Simulation summary

| Crystal | System | Method | Remark | Result |
|---|---|---|---|---|
| amorphous InGaZnO4 of low density (5.53 g/cm³) | Zn atom (bonded to 4 O at 1.92 to 1.98 Å), defect-free, quenched sample 2 | DFT (r2SCAN) | such values missed their lab check; a learned potential made the glass | quadrupole coupling C_Q of ⁶⁷Zn -5.3 MHz; field-gradient asymmetry η 0.37 |
| amorphous In-Zn oxide (In:Zn = 1:2) | Zn atom (with a share of the trapped electrons; neighbours O at 1.86, 1.87 and 1.95 Å; nearest metal Zn at 3.09 Å; 2.55 Å from the defect) at an O vacancy (charge 0; the missing O was bonded to 1 In and 3 Zn; nearest metals In at 1.3 Å, Zn at 1.7 Å, Zn at 2.4 Å, Zn at 2.6 Å and Zn at 3.5 Å) | DFT (r2SCAN) | such values missed their lab check; a learned potential made the glass | quadrupole coupling C_Q of ⁶⁷Zn 54.8 MHz; field-gradient asymmetry η 0.26 |
| amorphous oxide with a metal composition of In:Ga:Zn = 1:1:2 | Zn atom (bonded to 4 O; 3.18 Å from the defect) at interstitial H (charge -1; as a hydroxyl; nearest metals Zn at 2.5 Å, In at 2.6 Å, Zn at 2.6 Å, Zn at 2.9 Å and Zn at 3.0 Å) | HSE06 on r2SCAN geometries | such values missed their lab check; a learned potential made the glass; it may ionize in a larger cell; metals trap two of the electrons, and in HSE06 such forms are almost never as stable as charge +1; includes a lasting rearrangement of the glass; the sign means little, as η is near 1 | quadrupole coupling C_Q of ⁶⁷Zn -16.4 MHz |
| amorphous oxide of Ga and Zn in the atomic ratio 1:5 | Zn atom (bonded to 4 O; 3.95 Å from the defect) at interstitial H (charge -1; as a hydroxyl; nearest metals Ga at 2.4 Å, Zn at 2.5 Å, Zn at 2.5 Å, Zn at 2.6 Å and Zn at 3.0 Å) | LAK on r2SCAN geometries | such values missed their lab check; a learned potential made the glass; it may ionize in a larger cell; metals trap two of the electrons, and in HSE06 such forms are almost never as stable as charge +1; includes a lasting rearrangement of the glass | quadrupole coupling C_Q of ⁶⁷Zn -9.5 MHz |
| amorphous In-Ga-Zn oxide (In:Ga:Zn = 5:1:6) | Zn atom (bonded to 4 O; 3.36 Å from the defect) at an O vacancy (charge +2; the missing O was bonded to 2 In and 2 Zn; nearest metals Zn at 2.0 Å, Zn at 2.4 Å, In at 2.4 Å, In at 2.7 Å and Zn at 3.0 Å) | HSE06 on r2SCAN geometries | such values missed their lab check; a learned potential made the glass | quadrupole coupling C_Q of ⁶⁷Zn 22.3 MHz |
| amorphous oxide with a metal composition of In:Ga:Zn = 3:1:2 | Zn atom (bonded to 5 O; 3.74 Å from the defect) at an O vacancy holding one H (charge +1; as H on metal; the missing O was bonded to 2 In, 1 Ga and 1 Zn; nearest metals In at 2.0 Å, In at 2.2 Å, Ga at 2.3 Å, Zn at 2.9 Å and Ga at 3.3 Å) | LAK on r2SCAN geometries | such values missed their lab check; a learned potential made the glass | quadrupole coupling C_Q of ⁶⁷Zn 14.1 MHz |
| amorphous Ga-Zn oxide (Ga:Zn = 2:1) | Zn atom (bonded to 4 O; 3.71 Å from the defect) at interstitial H (charge +1; as a hydroxyl; nearest metals Ga at 2.4 Å, Zn at 2.5 Å, Ga at 2.7 Å, Ga at 2.8 Å and Zn at 2.8 Å) | LAK on r2SCAN geometries | such values missed their lab check; a learned potential made the glass | quadrupole coupling C_Q of ⁶⁷Zn -29.0 MHz |
| amorphous oxide of In and Zn in the atomic ratio 1:5 | Zn atom (with a share of the trapped electrons; neighbours O at 1.95 and 2.03 Å; H at 1.78 Å; nearest metal Zn at 2.42 Å; 1.78 Å from the defect) at an O vacancy holding one H (charge -1; as H on metal; the missing O was bonded to 4 Zn; nearest metals Zn at 1.8 Å, Zn at 1.9 Å, Zn at 2.2 Å, Zn at 2.8 Å and Zn at 3.4 Å) | HSE06 on r2SCAN geometries | such values missed their lab check; a learned potential made the glass; it may ionize in a larger cell; metals trap two of the electrons, and in HSE06 such forms are almost never as stable as charge +1 | quadrupole coupling C_Q of ⁶⁷Zn 32.0 MHz; field-gradient asymmetry η 0.52 |